Crystal & Space group & System & Theory & Remark & Result \\
\hline
Ba$_2$Ir$_3$O$_8$ & No. 12 & substitutional F impurity at the O site (F$_\text{O}$) (site 2 of 3), 1 out of 16 & DFT (r2SCAN) & - & lattice constant a 11.93 Å; lattice constant b 6.471 Å; lattice constant c 5.471 Å; mean distance from the doped site to its 2 nearest neighbours 2.124 Å; change in volume per atom 0.724 % \\
Ca$_2$YCu$_4$Ge$_4$ & No. 12 & substitutional Hf impurity at the Ca site (Hf$_\text{Ca}$), 1 out of 6 & r2SCAN+rVV10 & doubtful: it includes the strain energy of another functional's geometry & substitution energy -0.38 eV \\
Zr$_3$RhNi$_2$Ga$_3$ & No. 189 & - & DFT-PBEsol & - & elastic constant C33 185.0 GPa; elastic constant C44 87.56 GPa; Poisson's ratio (Hill average) 0.316; longitudinal speed of sound in a polycrystal 5.499 km/s; transverse speed of sound in a polycrystal 2.850 km/s; elastic Debye temperature 379.0 K \\
CuC4NH3I & P-1 & - & r2SCAN+D3(BJ) & - & formation energy -0.11 eV/atom \\
IrAl3 & P63/mmc & Hf substituting for Ir, 25% Hf & DFT (r2SCAN) & - & lattice constant a 4.265 Å; lattice constant c 8.220 Å; mean distance from the doped site to its 11 nearest neighbours 2.914 Å; change in volume per atom 5.876 % \\
Mo$_3$Al$_8$(100) slab & No. 12 & 13.5 Å thick film & DFT-PBEsol & - & work function 4.13 eV \\
Y$_3$Au$_5$ & No. 189 & - & DFT (r2SCAN) & - & density of states within about 0.2 eV of the Fermi level 0.545 states/eV per atom \\
MgCdSe2 & Cm & - & MACE-MPA-0 (machine-learned potential) & - & formation energy -0.94 eV/atom \\
CdHgIn$_8$Sb$_8$Se$_2$ & No. 8 & - & DFT-PBEsol & doubtful: the k-mesh, or the interpolation on it, may be too coarse & lattice constant b 4.610 Å; lattice constant c 7.884 Å \\
CdZn$_6$O$_7$ & No. 5 & substitutional N impurity at the O site (N$_\text{O}$) (site 1 of 4), N doping level: 7.14% & PBEsol+D3(BJ) & - & net spin moment of the cell 1 μB; largest spin moment on one atom 0.513 μB \\
TaMo2Si6 & C2/m & (100) surface, 17.8 Å film & DFT (r2SCAN) & - & density of states within about 0.2 eV of the Fermi level 0.299 states/eV per atom \\
TaWS2Se2 & - & neutral Se vacancy (next to 1 Ta and 2 W) in a sheet, 36-atom cell & hybrid DFT (HSE06) & - & density of states within about 0.4 eV of the Fermi level 0.281 states/eV per atom \\
HfNi$_6$Ge$_6$(10$\bar{1}$1) slab & No. 191 & 7.6 Å thick film & DFT-PBEsol & - & density of states within about 0.2 eV of the Fermi level 0.804 states/eV per atom \\
Ga$_2$S$_5$ & No. 12 & - & DFT (LDA) & - & mean electron effective mass 0.27 m_e \\
LaIrIn4 & Pmma & - & DFT (r2SCAN) & - & formation energy -0.54 eV/atom \\
Ti$_2$MnF$_9$ & No. 164 & substitutional Cl impurity at the F site (Cl$_\text{F}$) (next to 1 Mn and 1 Ti), 1 out of 27 & hybrid DFT (HSE06) & - & calculated widest gap near the Fermi level 1.747 eV; calculated gap between filled and empty levels 0.443 eV; net spin moment of the cell 18 μB; largest spin moment on one atom 4.443 μB \\
γ-Mg$_2$GeO$_4$ & - & substitutional Si impurity at the O site (Si$_\text{O}$), 1 out of 32 & WC & - & net spin moment of the cell 2 μB; largest spin moment on one atom 1.128 μB \\
Th3P4-type Np$_3$As$_4$ & - & substitutional Ti impurity at the Np site (Ti$_\text{Np}$), Ti doping level: 16.7% & optB86b-vdW & - & density of states within about 0.4 eV of the Fermi level 2.028 states/eV per atom; spin polarisation near the Fermi level 83.61 %; net spin moment of the cell 15.13 μB; largest spin moment on one atom 3.148 μB \\
IrCo$_3$Si$_2$ & No. 26 & neutral interstitial O (O$_\text{i}$), 24-site supercell & DFT-PBEsol & - & density of states within about 0.4 eV of the Fermi level 0.840 states/eV per atom; spin polarisation near the Fermi level -12.13 %; net spin moment of the cell 4.68 μB; largest spin moment on one atom 0.616 μB \\
SrCu$_3$O$_4$ & No. 65 & neutral Cu interstitial (Cu$_\text{i}$), pure-element reservoirs, 32-atom supercell & hybrid DFT (HSE06) & doubtful: it includes the strain energy of another functional's geometry & formation energy 2.60 eV \\
Y$_4$ScSe$_7$ & No. 8 & substitutional P impurity at the Se site (P$_\text{Se}$) (site 5 of 7), 1 out of 21 & DFT (r2SCAN) & - & substitution energy 0.91 eV \\
A15 Mo3Al & Pm-3n & Zn substituting for Mo, 1 in 24 & DFT (r2SCAN) & - & lattice constant a 4.947 Å; mean distance from the doped site to its 14 nearest neighbours 2.882 Å; change in volume per atom 0.065 % \\
h-ScRuSi(10$\bar{1}$0) slab & - & 17.8 Å thick film & DFT-PBEsol & - & surface energy 2.40 J/m2 \\
hexagonal WN & No. 187 & substitutional Ni impurity at the W site (Ni$_\text{W}$), 1 out of 18 & MS0 & doubtful: it includes the strain energy of another functional's geometry & substitution energy -1.41 eV \\